Simulation summary

| formula | symmetry | case | theory | result |
|---|---|---|---|---|
| AgTaSb2Te6 | Cm | - | r²SCAN+rVV10 | density 7.26 g/cm³; energy above competing phases 72 meV/atom; cohesive energy 3.35 eV/atom; states at Fermi level 0.34 per eV per atom |
| monoclinic CuHgO2 (copper mercury oxide) | #12 | start: HSE06 | DFT (HSE06) | band gap of the HSE06 run from which G0W0 starts 2.37 eV |
| triclinic GeMoO5 | #2 | - | r²SCAN+rVV10 | density 5.70 g/cm³; energy above competing phases 61 meV/atom; cohesive energy 5.42 eV/atom |
| GaCrMoTe4 | P3m1 | - | r²SCAN+rVV10 | density 6.29 g/cm³; energy above competing phases 165 meV/atom; cohesive energy 3.48 eV/atom; states at Fermi level 0.40 per eV per atom |
| cubic IrV2O7 (iridium vanadium oxide) | #205 | - | HSE06+D3 | formation energy -1.73 eV/atom |
| rhombohedral Ti5O8 (titanium oxide) | #146 | - | r²SCAN+U | calculated band gap 0.75 eV |
| cubic intermetallic Ta3MoNi8Ga4 | #221 | - | r2SCAN meta-GGA | calculated band gap 0.00 eV |
| orthorhombic MoOF | #31 | - | r²SCAN+U | net moment per magnetic atom with spins free to turn 0.00 μB |